Calculations on an O atom (bonded to 1 Ga and 2 Zn at 1.83 to 1.95 Å) in low-density a-InGaZnO4 model with ρ = 5.24 g·cm⁻³ (melt-quench model no. 8, without defects) with LAK on r2SCAN geometries (remark: such values missed their lab check; a learned potential made the glass) yield a quadrupole coupling C_Q of ¹⁷O of 5.27 MHz.